tetragonal Ta-Nb-Al compound Ta2NbAl9 (I4/mmm), lead on the aluminum site (Pb_Al) (site 4 of 4), 1 in every 36 substituted
functional: HSE06
substitution energy: 2.55 eV

orthorhombic ZnSiN2, rhodium on the zinc site (Rh_Zn), 1 in every 8 substituted
functional: SevenNet-0 (machine-learned potential)
substitution energy: 2.21 eV

hexagonal Ag-Cu-In compound AgCu6In (P-6m2), iron on the copper site (Fe_Cu) (site 1 of 2), 1 in every 18 substituted
functional: r2SCAN
substitution energy: 0.82 eV

chalcopyrite CdSnAs2 (I-42d), cobalt on the cadmium site (Co_Cd), 1 in every 8 substituted
functional: MACE-MPA-0 (machine-learned potential)
substitution energy: 1.10 eV

La2Pt3Sn (P63/mmc), Sb substituting for Sn, 1 in 6
functional: r2SCAN
substitution energy: -0.71 eV

In5Al3As2Sb6 (Pm), Te substituting for As (next to 3 Al and 1 In), 1 in 4
functional: PBEsol
remark: doubtful
substitution energy: 0.33 eV

hexagonal SnSSe (P6_3mc), antimony on the sulfur site (Sb_S), 1 in every 8 substituted
functional: LDA
remark: doubtful: it relaxed to a cell whose proportions differ from the given one's by over 8%
substitution energy: 1.56 eV

tetragonal barium tin oxide Ba4Sn3O10 (I4/mmm), lead on the tin site (Pb_Sn) (site 2 of 2), 1 in every 6 substituted
functional: HSE06
substitution energy: 2.98 eV

1T-TiS2, bromine on the sulfur site (Br_S), 1 in every 18 substituted
functional: PET-MAD-S 1.6+D3(BJ) (machine-learned potential)
substitution energy: -0.52 eV

V3S4 (P63/m), W substituting for V, 1 in 12
functional: PBEsol
substitution energy: 1.28 eV

tetragonal V-Pd compound V2Pd3 (I4/mmm), nickel on the palladium site (Ni_Pd) (next to 4 Pd and 8 V), 1 in every 15 substituted
functional: PBEsol
substitution energy: 0.24 eV

trigonal hafnium tantalum tin sulfide HfTaSnS6 (P3m1), selenium on the sulfur site (Se_S) (site 3 of 6), 1 in every 24 substituted
functional: r2SCAN
remark: doubtful: it includes the strain energy of another functional's geometry
substitution energy: 0.27 eV